Simulation summary

Q: What does PET-OMat-S (machine-learned potential) give for TaZr$_2$Ge$_6$ (C222, #21)?
A: The lowest optical phonon at the zone centre (negative if imaginary) is 81.88 cm⁻¹.